{"compound": "cubic PbNb6Si", "space_group": "Pm-3", "method": "PBE", "remark": "doubtful: it includes the strain energy of another functional's geometry", "alloy formation enthalpy from the Pm-3n parent compounds Nb3Si and Nb3Pb [meV/atom]": 33.38}